DFT results

compound & method & formation energy relative to the atom in crystalline Si [eV] & energy change in the hop [eV] \\
\hline
Pb migrating along the Si⁰–Si³⁺–O path at the Si(001)/SiO$_{2}$ interface (model A, entry 5, Si–Si distance 2.33 Å, Si–O–Si angle 131°) under +3.0% strain & PET-MAD (a learned potential) & 2.41 & 0.719 \\